Formula, Space group, System, experiment, Functional, Remark, Result
FePd3Ni4, I4/mmm, -, -, EAM (force field), -, polycrystalline shear modulus in the Voigt-Reuss-Hill approximation 48.20 GPa; Young's modulus (Voigt–Reuss–Hill average) 130.6 GPa; elastic stiffness coefficient c11 184.8 GPa; elastic stiffness coefficient c12 127.8 GPa; elastic stiffness coefficient c13 135.3 GPa; elastic stiffness coefficient c33 177.4 GPa
Ga6SeTe8, P3m1, on the lattice of Sb6SeTe8, -, DFT-LDA, -, calculated VBM–CBM gap 0.0 eV
ReWS3Se, P3m1, -, -, rVV10, -, net spin moment 0.1 μ_B/atom
In2Ge2O7, P4_32_12, -, In2Ge2O7 (C2/m): band gap = 4.43 eV, DSH, -, calculated VBM–CBM gap 5.1 eV
BeZn5Te6 (beryllium zinc telluride), P3m1, -, -, HSE06 hybrid DFT, -, calculated VBM–CBM gap 2.4 eV
intermetallic RhCu11, C2/m, -, -, PBEsol+SOC, -, density of states within about 0.4 eV of the Fermi energy 0.394 states/eV per atom
intermetallic WAl2, P6_422, external pressure of 2 GPa, -, EAM (force field), -, average volume per atom 16 Å³ per atom
Y3Se2S2, C2/m, -, -, BEEF-vdW, doubtful: it includes the strain energy of another functional's geometry, heat of formation -2.0 eV per atom
intermetallic VCu3, P6_3/mmc, -, -, HISS, -, net spin moment 0.0 μ_B/atom
Mn4SnSe8, R-3m, spins ferromagnetic, -, r2SCAN meta-GGA, -, density of states within about 0.4 eV of the Fermi energy 0.351 states/eV per atom; spin polarization around the Fermi energy 88.72 %; maximum spin magnetic moment on a single atom 4.097 Bohr magnetons
intermetallic Ti2Co7, Fmmm, -, -, BEEF-vdW, -, net spin moment 0.9 μ_B/atom
MnTeS2, R-3m, -, -, PBEsol+DMFT, -, maximum dynamically screened moment of a d shell in the paramagnetic state 2.341 Bohr magnetons; highest instantaneous on-site magnetic moment of the d electrons 2.766 Bohr magnetons
ordered Si0.5Sn0.5, P-4m2, -, -, GFN1-xTB (tight binding), -, polycrystalline shear modulus in the Voigt-Reuss-Hill approximation 22.41 GPa; Young's modulus (Voigt–Reuss–Hill average) 60.69 GPa; elastic stiffness coefficient c11 104.9 GPa; elastic stiffness coefficient c12 43.22 GPa; elastic stiffness coefficient c13 58.21 GPa; elastic stiffness coefficient c33 94.68 GPa
Ti8SiC3, R-3m, -1.2% biaxial strain in the (10-10) plane, -, r2SCAN meta-GGA, -, calculated VBM–CBM gap 0.0 eV
ordered Sr0.5Ca0.5Y2O4, F-43m, (001)-plane biaxial strain: -1.6%, -, HSE06 hybrid DFT, -, calculated VBM–CBM gap 5.6 eV
intermetallic Fe7Pd2, P-3m1, -, -, DFT-LDA, -, heat of formation 0.1 eV per atom